Within r2SCAN shifted to the HSE06 gap, Ba5Ru2O10 in P6_3/mmc, no. 194 is found to have a refractive index for 589 nm light polarised normal to the c axis of 2.34 and a refractive index for 589 nm light polarised parallel to the c-axis of 2.55.
Zn2InTaN4 in Pmn2_1, no. 31 was studied in r2SCAN shifted to the HSE06 gap, where its refractive index na at 589 nm equals 2.48, its b-axis refractive index at 589 nm equals 2.46 and its refractive index for 589 nm light polarised parallel to the c-axis equals 2.53.
NaCuZr2F11 in P-1, no. 2 was studied in r2SCAN shifted to the HSE06 gap, where its n at 589 nm along the indicatrix axis 52° from the crystallographic c axis equals 1.44, its RI at 589 nm (vibration direction 35° from b) equals 1.46 and its refractive index at 589 nm in a direction 14° from the a axis equals 1.47.
Within r2SCAN shifted to the HSE06 gap, LaBiO2Te in I4mm, no. 107 is found to have a refractive index for 589 nm light polarised normal to the c axis of 3.77 and a refractive index for 589 nm light polarised parallel to the c-axis of 3.14.
Within r2SCAN shifted to the HSE06 gap, Ag3TaS4 in Pmn21 is found to have a refractive index na at 589 nm of 2.86, a b-axis refractive index at 589 nm of 2.89 and a refractive index for 589 nm light polarised parallel to the c-axis of 2.99.
PtAuTeO6 in C2/c, no. 15 was studied in r2SCAN shifted to the HSE06 gap, where its refractive index at 589 nm in a direction 31° from the a axis equals 2.16, its n at 589 nm along the indicatrix axis 35° from the crystallographic c axis equals 2.14 and its b-axis refractive index at 589 nm equals 2.45.
Sr2YbMoO6 in P2_1/c, no. 14 was studied in r2SCAN+U shifted to the HSE06 gap, where its principal refractive index at 589 nm (axis nearly normal to the ab plane) equals 1.67, its refractive index at 589 nm in a direction 3° from the a axis equals 2.01 and its b-axis refractive index at 589 nm equals 2.07.
Within r2SCAN shifted to the HSE06 gap, Ba2Lu2O5 in Ima2, no. 46 is found to have a refractive index na at 589 nm of 1.94, a b-axis refractive index at 589 nm of 1.94 and a refractive index for 589 nm light polarised parallel to the c-axis of 1.93.
La2EuS4 in I-42d, no. 122 was studied in r2SCAN shifted to the HSE06 gap, where its refractive index for 589 nm light polarised normal to the c axis equals 3.03 and its refractive index for 589 nm light polarised parallel to the c-axis equals 3.23.
Within r2SCAN+rVV10 shifted to the HSE06 gap, C16H11BrO2 in P-1, no. 2 is found to have a refractive index at 589 nm in a direction 30° from the a axis of 1.77, a RI at 589 nm (vibration direction 31° from b) of 1.98 and a n at 589 nm along the indicatrix axis 37° from the crystallographic c axis of 2.05.
RbSm2CuS4 in Cmcm, no. 63 was studied in r2SCAN shifted to the HSE06 gap, where its refractive index na at 589 nm equals 2.55, its b-axis refractive index at 589 nm equals 2.44 and its refractive index for 589 nm light polarised parallel to the c-axis equals 2.63.
Within r2SCAN shifted to the HSE06 gap, BaAuO2 in C2/m, no. 12 is found to have a n at 589 nm along the indicatrix axis 10° from the crystallographic c axis of 2.11, a b-axis refractive index at 589 nm of 2.43 and a refractive index at 589 nm nearly normal to the bc plane of 2.52.
Within r2SCAN shifted to the HSE06 gap, Ca4Mg4O(PO4)4F3 in C2, no. 5 is found to have a refractive index at 589 nm in a direction 9° from the a axis of 1.61, a b-axis refractive index at 589 nm of 1.63 and a principal refractive index at 589 nm (axis nearly normal to the ab plane) of 1.64.
LiBaScTe3 in Cmcm, no. 63 was studied in r2SCAN+rVV10 shifted to the HSE06 gap, where its refractive index na at 589 nm equals 3.40, its b-axis refractive index at 589 nm equals 3.15 and its refractive index for 589 nm light polarised parallel to the c-axis equals 3.44.
Within r2SCAN+rVV10 shifted to the HSE06 gap, Cs5BiO4F2 in Amm2, no. 38 is found to have a refractive index na at 589 nm of 1.74, a b-axis refractive index at 589 nm of 1.73 and a refractive index for 589 nm light polarised parallel to the c-axis of 1.74.
Within r2SCAN+rVV10 shifted to the HSE06 gap, C17H15N7O in P-1, no. 2 is found to have a RI at 589 nm (vibration direction 52° from b) of 1.58, a refractive index at 589 nm in a direction 30° from the a axis of 1.93 and a RI at 589 nm (vibration direction 38° from b) of 2.31.
Within r2SCAN shifted to the HSE06 gap with spin–orbit coupling, GaPoCl in Pnnm, no. 58 is found to have a refractive index na at 589 nm of 3.18, a b-axis refractive index at 589 nm of 2.69 and a refractive index for 589 nm light polarised parallel to the c-axis of 3.80.
Ag3VO4 (silver orthovanadate) in Pmn2_1, no. 31 was studied in r2SCAN shifted to the HSE06 gap, where its refractive index na at 589 nm equals 2.40, its b-axis refractive index at 589 nm equals 2.34 and its refractive index for 589 nm light polarised parallel to the c-axis equals 2.44.
Within r2SCAN+U shifted to the HSE06 gap, TaVO4 in Cmmm, no. 65 is found to have a refractive index na at 589 nm of 2.44, a b-axis refractive index at 589 nm of 2.13 and a refractive index for 589 nm light polarised parallel to the c-axis of 2.44.
Within r2SCAN+rVV10 shifted to the HSE06 gap, La3NSe3 in Pnma, no. 62 is found to have a refractive index na at 589 nm of 2.91, a b-axis refractive index at 589 nm of 2.86 and a refractive index for 589 nm light polarised parallel to the c-axis of 2.90.
Zn2GaSbO6 in R3 was studied in r2SCAN shifted to the HSE06 gap, where its refractive index for 589 nm light polarised normal to the c axis equals 2.01 and its refractive index for 589 nm light polarised parallel to the c-axis equals 1.98.
Within r2SCAN+U shifted to the HSE06 gap, Mo3O4(PO4)3 in P-1, no. 2 is found to have a refractive index at 589 nm nearly normal to the bc plane of 1.97, a n at 589 nm along the indicatrix axis 36° from the crystallographic c axis of 2.09 and a RI at 589 nm (vibration direction 46° from b) of 2.15.
C7H15N3O6 in P1, no. 1 was studied in r2SCAN+rVV10 shifted to the HSE06 gap, where its n at 589 nm along the indicatrix axis 20° from the crystallographic c axis equals 1.52, its RI at 589 nm (vibration direction 40° from b) equals 1.64 and its refractive index at 589 nm in a direction 14° from the a axis equals 1.67.
RbAg2BiBr6 in R3, no. 146 was studied in r2SCAN+rVV10 shifted to the HSE06 gap, where its refractive index for 589 nm light polarised normal to the c axis equals 2.18 and its refractive index for 589 nm light polarised parallel to the c-axis equals 2.17.
Within r2SCAN shifted to the HSE06 gap, Fr2TcF6 in P-3m1 is found to have a refractive index for 589 nm light polarised normal to the c axis of 1.61 and a refractive index for 589 nm light polarised parallel to the c-axis of 1.59.
C9H9N3O2 in P-1, no. 2 was studied in r2SCAN+rVV10 shifted to the HSE06 gap, where its index of refraction at 589 nm for light polarized almost perpendicular to the ac-plane equals 1.57, its refractive index at 589 nm in a direction 20° from the a axis equals 2.09 and its n at 589 nm along the indicatrix axis 33° from the crystallographic c axis equals 2.57.
Ca3Th2HfP6 in C2/m was studied in r2SCAN shifted to the HSE06 gap, where its index of refraction at 589 nm for light polarized perpendicular to the ab-plane equals 3.33, its refractive index na at 589 nm equals 3.86 and its b-axis refractive index at 589 nm equals 3.88.
Within r2SCAN+U+rVV10 shifted to the HSE06 gap, Sn2VBr6 in P2_1/c, no. 14 is found to have a b-axis refractive index at 589 nm of 2.33, an index of refraction at 589 nm for light polarized perpendicular to the ab-plane of 2.35 and a refractive index na at 589 nm of 2.38.
Within r2SCAN shifted to the HSE06 gap, V2Ru2SbAs in Pm, no. 6 is found to have a refractive index at 589 nm in a direction 42° from the a axis of 6.15, a b-axis refractive index at 589 nm of 6.24 and a n at 589 nm along the indicatrix axis 22° from the crystallographic c axis of 6.31.
RbTb(SeO4)2 in P-3, no. 147 was studied in r2SCAN shifted to the HSE06 gap, where its refractive index for 589 nm light polarised normal to the c axis equals 1.63 and its refractive index for 589 nm light polarised parallel to the c-axis equals 1.65.
La4As2O3S6 in Iba2, no. 45 was studied in r2SCAN shifted to the HSE06 gap, where its refractive index na at 589 nm equals 2.44, its b-axis refractive index at 589 nm equals 2.44 and its refractive index for 589 nm light polarised parallel to the c-axis equals 2.49.
Sb2TeSe2 in R3m, no. 160 was studied in r2SCAN shifted to the HSE06 gap with spin–orbit coupling, where its refractive index for 589 nm light polarised normal to the c axis equals 4.81 and its refractive index for 589 nm light polarised parallel to the c-axis equals 6.24.